Simulation summary

* Mg2ZnN2 [I4/mmm, #139]: DFT (r2SCAN) m_h* (ab plane) 0.83 mₑ, c-axis hole mass m_h,c 1.4 mₑ
* LiAgGaF5 [C2/c, #15]: DFT (r2SCAN) theoretical min. direct gap 3.07 eV
* SrMgZn2 [P6_3/mmc, #194]: DFT (r2SCAN) real dielectric function ε_1(633 nm) -8.7, absorptive part ε_2 of the complex permittivity for 633 nm light 9.3
* CaYMg [I4mm, #107]: DFT (r2SCAN) nearest-neighbour Y–Mg distance 3.28 angstrom, nearest-neighbour Ca–Mg distance 3.42 angstrom
* Nb5Pd4Au [P4/mmm, #123]: DFT (r2SCAN) volume 16.3 Å^3/atom
* MnZn6 [Fm-3m, #225]: DFT (r2SCAN) largest magnetic moment from the spin density integrated over an atomic sphere 3.15 μB
* Sr3Pt3Ga [C2/m, #12]: DFT (r2SCAN) worst-axis resistivity scaling figure of merit ρ_0 × λ 46.9 ×10⁻¹⁶ Ω m²
* TiNbCAs [P-6m2, #187]: DFT (r2SCAN) titanium 3d density of states at the Fermi energy per eV per titanium atom 0.36, niobium 4d density of states at the Fermi energy per eV per niobium atom 0.47, carbon 2p density of states at the Fermi energy per eV per carbon atom 0.038, arsenic 4s density of states at the Fermi energy per eV per arsenic atom 0.012, arsenic 4p density of states at the Fermi energy per eV per arsenic atom 0.059
* K2TlMnCl8 [P-1, #2]: hybrid DFT (HSE06) max abs(m) in Mn atomic spheres 3.73 μB
* Cs2Sn2Sb2Te [C2/m, #12]: r²SCAN+rVV10 DOS at the Fermi level (SOC included) 0.26 per eV per atom
* Zr5Pb3 [P6_3/mcm, #193]: DFT (r2SCAN) electric field gradient V_zz at Pb 22.8 ×10²¹ V/m², asymmetry parameter of the electric field gradient at Pb 0.85
* Ba5Bi5O13 [C2, #5]: r²SCAN shifted to the HSE06 gap refractive index n (λ → ∞) 2.46, electronic contribution to the dielectric constant 6.06, real part of the complex refractive index at 589 nm 2.51, optical anisotropy Δn in the long-wavelength limit 0.114, birefringence Δn at 589 nm 0.285, threshold energy for direct absorption of 1 per micrometer 1.01 eV